Simulation summary

With PET-OMAD-S (machine-learned potential), we obtain for tetragonal AlNb₄Ti₅ (P4/mmm, No. 123) a lowest optical phonon at the zone centre (negative if imaginary) of 38.33 cm⁻¹.
Calculations on orthorhombic Co₅Ti₃ (Cmmm, No. 65) with MACE-MPA-0 (machine-learned potential) yield a lowest optical phonon at the zone centre (negative if imaginary) of 62.43 cm⁻¹.
With MACE-MPA-0 (machine-learned potential), we obtain for BaMn2Si2 (I4/mmm) (remark: doubtful: it relaxed to a cell whose proportions differ from the given one's by over 8%) a lowest optical phonon at the zone centre (negative if imaginary) of 117.4 cm⁻¹.
Calculations on cubic neptunium dodecaboride (Fm3̄m, No. 225) with PBEsol yield a lowest optical phonon at the zone centre (negative if imaginary) of 240.8 cm⁻¹.
Calculations on tetragonal Au₅MgSn (P4/mmm, No. 123) with PBEsol yield a lowest optical phonon at the zone centre (negative if imaginary) of 50.55 cm⁻¹.
Calculations on trigonal AlHfNiPd (P3̄m1, No. 164) with SevenNet-0 (machine-learned potential) yield a lowest optical phonon at the zone centre (negative if imaginary) of 70.00 cm⁻¹.
With MACE-MPA-0 (machine-learned potential), we obtain for NbAg5 (P4/mmm) a lowest optical phonon at the zone centre (negative if imaginary) of 46.56 cm⁻¹.
With PET-OMAD-S (machine-learned potential), we obtain for cubic GeO₆PtSr₂ (Fm3̄m, No. 225) a lowest optical phonon at the zone centre (negative if imaginary) of -202.4 cm⁻¹.
With r²SCAN, we obtain for orthorhombic BeMg₃Se₂Te₂ (Pmm2, No. 25) a lowest optical phonon at the zone centre (negative if imaginary) of 43.67 cm⁻¹.
With PBEsol, we obtain for tetragonal AlCdRh₄Sc₂ (P4/mmm, No. 123) a lowest optical phonon at the zone centre (negative if imaginary) of 105.8 cm⁻¹.
Calculations on InYO2 (Cccm) with MACE-MPA-0 (machine-learned potential) yield a lowest optical phonon at the zone centre (negative if imaginary) of -188.8 cm⁻¹.
Calculations on tetragonal Fe₃Ir₄Si (I4/mmm, No. 139) with PBEsol (remark: not the ground state) yield a lowest optical phonon at the zone centre (negative if imaginary) of 74.96 cm⁻¹.
Calculations on monoclinic ordered Hg₀.₅Zn₀.₅Se₀.₇₅Te₀.₂₅ (C2, No. 5) with Stillinger-Weber (force field) yield a lowest optical phonon at the zone centre (negative if imaginary) of 69.23 cm⁻¹.
With optB88-vdW, we obtain for CHN (I4mm) (at 4 GPa) a lowest optical phonon at the zone centre (negative if imaginary) of 294.1 cm⁻¹.
With SevenNet-l3i5 (machine-learned potential), we obtain for Mg3LaPr2Ag3 (Amm2) a lowest optical phonon at the zone centre (negative if imaginary) of 50.70 cm⁻¹.
With Stillinger-Weber (force field), we obtain for monoclinic ordered Zn₀.₈Hg₀.₂S₀.₄Te₀.₆ (Cm, No. 8) a lowest optical phonon at the zone centre (negative if imaginary) of 53.97 cm⁻¹.